With DFT-PBEsol, we obtain for Al5C3P (P63mc) an E_f of -0.11 eV atom⁻¹. With DFT-r2SCAN, we obtain for Ir2NiCuAl8 (C222) (remark: doubtful: it includes the strain energy of another functional's geometry) an E_f of -0.51 eV atom⁻¹. Calculations on rhombohedral BaMn₂As₂O₈ (R3̄) with PBE+U yield an E_f of -2.21 eV atom⁻¹. With vdW-DF2, we obtain for O3-nickel(IV) oxide (initial space group C2/m) an E_f of -0.92 eV atom⁻¹. With DFT-PBE, we obtain for orthorhombic WCoB (Pnma) an E_f of -0.44 eV atom⁻¹. Calculations on orthorhombic TiAgCoAl (Pmmm) with DFT (LDA) (remark: doubtful: it includes the strain energy of another functional's geometry) yield an E_f of -0.17 eV atom⁻¹. With SCAN, we obtain for orthorhombic SnSi₂CGe₂ (Imm2) (remark: doubtful: it includes the strain energy of another functional's geometry) an E_f of 0.20 eV atom⁻¹. Calculations on hexagonal WVS₄ (P6̄m2) with DFT (LDA) (remark: doubtful: it includes the strain energy of another functional's geometry) yield an E_f of -1.14 eV atom⁻¹. With PET-OMat-S (machine-learned potential), we obtain for trigonal Ni₂CuPb (P3m1) an E_f of 0.20 eV atom⁻¹. With DFT-PBEsol, we obtain for HfZrO4 (Pmmn) an E_f of -3.59 eV atom⁻¹. With SevenNet-0 (machine-learned potential), we obtain for rhombohedral Li₂TaNbSe₆ (R3) an E_f of -0.83 eV atom⁻¹. Calculations on Cu4SnSiO8 (C2/m) with DFT-PBEsol yield an E_f of -1.22 eV atom⁻¹. Calculations on hexagonal ordered Pd₂Si₀.₅Ge₀.₅ (P6̄m2) with DFT-PBE (remark: doubtful: it includes the strain energy of another functional's geometry) yield an E_f of -0.36 eV atom⁻¹. With PET-OMat-S (machine-learned potential), we obtain for WN (P63mc) an E_f of -0.17 eV atom⁻¹. In the lab, WN (δ, WC-type, P-6m2) shows a formation enthalpy of -24.5 kJ/mol, or -0.127 eV/atom (298 K). With optB88-vdW, we obtain for tetragonal BaGeCl₄ (P4/nmm) an E_f of -1.96 eV atom⁻¹. With DFT-PBE, we obtain for orthorhombic CoNiAl₂ (Imm2) an E_f of -0.62 eV atom⁻¹. With DFT-r2SCAN, we obtain for orthorhombic ordered Ta₀.₂₅Nb₀.₇₅O₂ (Pmmm) an E_f of -2.81 eV atom⁻¹. With DFT-PBE, we obtain for La3Y3TaNbSe14 (P1) (remark: doubtful: it includes the strain energy of another functional's geometry) an E_f of -1.47 eV atom⁻¹. With DFT-PBEsol, we obtain for tetragonal ordered AlP₀.₈Sb₀.₂ (I4̄) an E_f of -0.46 eV atom⁻¹. Calculations on cubic InBSCl₄ (F4̄3m) with DFT-PBEsol yield an E_f of -0.29 eV atom⁻¹. Calculations on orthorhombic KIn₂CrF₁₀ (Pmma) with PBE+U yield an E_f of -2.94 eV atom⁻¹. With PET-OMAD-S (machine-learned potential), we obtain for rhombohedral ZrSn₃Se₈ (R3̄m) an E_f of -0.55 eV atom⁻¹. Calculations on Hf3Zr4C2N5 (I4mm) with PET-MAD-S 1.6 (machine-learned potential) yield an E_f of -1.73 eV atom⁻¹. Calculations on trigonal CsCu₃O₂ (P3̄m1) with SevenNet-l3i5 (machine-learned potential) yield an E_f of -0.74 eV atom⁻¹.